First-principles data

MgYSc2Zn4 intermetallic in R-3m was studied in HSE06 (remark: doubtful: it includes the strain energy of another functional's geometry), where its E_form equals -0.31 eV per atom.
Within LDA, a neutral S-on-Te antisite (site 3 of 5) in MgCd5STe5 in P3m1 (36-atom cell, from the pure elements) (remark: doubtful: it includes the strain energy of another functional's geometry) is found to have an energy of formation of -0.23 eV.
CaLa2ZrO6 (calcium lanthanum zirconium oxide) in R-3 was studied in r2SCAN+D3(BJ)-ATM (remark: doubtful), where its CBM effective mass equals 2.72 m₀.
Within HSE06, a (110) film of BeSnSb2 (about 11 Å thick (on the ordered crystal's own axes)) is found to have an electron affinity (EA) of 4.53 eV.
Sr2ScTiO6 (strontium scandium titanium oxide) in Fm-3m was studied in PBEsol, where its E_form equals -3.07 eV per atom.
Within HSE06, zinc incorporated on the aluminum sublattice in W2MoAl intermetallic in P4_2/mmc (1 in every 8 substituted) is found to have a substitution energy of 1.12 eV.
Within PBEsol, antimony incorporated on the germanium sublattice (9-fold site) in Y5Ge6 (yttrium germanide) in Cmmm (1 in every 18 substituted) is found to have a near-Fermi-level density of states (DOS, window half-width ≈ 0.4 eV) of 0.438 states/eV per atom.
Bromine incorporated on the fluorine sublattice (2-fold site) in SrYF5 (strontium yttrium fluoride) in C2/c (1 in every 20 substituted) was studied in r2SCAN+D3(BJ)-ATM (remark: doubtful: it includes the strain energy of another functional's geometry), where its substitution energy equals 3.97 eV.
Within r2SCAN, a neutral vacant nickel site (site 1 of 3) in CoNi3Ge4 (cobalt nickel germanide) in Pm (32-atom supercell, elemental reference states) is found to have an energy of formation of 1.27 eV.
C1 N1 Nb2 in P-6m2 was studied in OFR2, where its near-Fermi-level density of states (DOS, window half-width ≈ 0.4 eV) equals 0.509 states/eV per atom.
A film with its surfaces parallel to the (001) planes of SrPd4Bi2 intermetallic (thickness: approx. 11 Å, indexing: ordered cell, substitution: Sn for outermost Bi) was studied in HSE06, where its calculated band-gap energy equals 0.00 eV.
The (100) surface of MgZn2Te3 (magnesium zinc telluride) in I-4m2 (10.9 Å thick film) was studied in HSE06, where its surface energy σ equals 0.30 J/m2.
BaCaPt intermetallic in P4/nmm was studied in HSE06 (remark: doubtful), where its near-Fermi-level density of states (DOS, window half-width ≈ 0.2 eV) equals 0.441 states/eV per atom.
Within SevenNet-l3i5 (machine-learned potential), tin incorporated on the zinc sublattice in zinc silicate phase II (1 in every 8 substituted) is found to have a substitution energy of 1.61 eV.
Within r2SCAN+D3(BJ)-ATM, the (010) surface of CsRbIn2O2 in Cm (5.3 Å film) (remark: doubtful: the cells may differ in a second way, such as a distortion that only some of them made, so their differences needn't come from the stated change) is found to have a calculated smallest direct gap of 0.829 eV.
Within OFR2, cadmium incorporated on the germanium sublattice in β-molybdenum digermanide (dopant: Cd, 25%) is found to have a near-Fermi-level density of states (DOS, window half-width ≈ 0.4 eV) of 0.573 states/eV per atom.